r2SCAN+D3(BJ) predicts that LiNCO (R3̄) has a ΔHf of -0.3 eV/atom. SevenNet-l3i5 (machine-learned potential) predicts that In₂Ga₂NAs₃ (P3m1) has a ΔHf of 0.0 eV/atom.